compound	symmetry	case	theory	remark	result
Pt2Ge	I4/mmm	-	RPBE	−1.33 eV on another face	*CO adsorption energy ΔE from RPBE -0.82 eV
(101̄2) Nb₅N₆ surface	P6₃/mcm	slab: large	RPBE	-	*CO adsorption energy ΔE from RPBE -0.94 eV
(001) GaSnBi surface	I4mm	-	RPBE	relaxed again to a c axis 7% longer than its try's	*CO adsorption energy ΔE from RPBE -0.03 eV; *COOH adsorption energy ΔE from RPBE 0.09 eV; DFT-RPBE adsorption energy of CO relative to that of COOH -0.13 eV
TiMoGa6	Cmmm	(011) surface	RPBE	-	*CO adsorption energy ΔE from RPBE -1.92 eV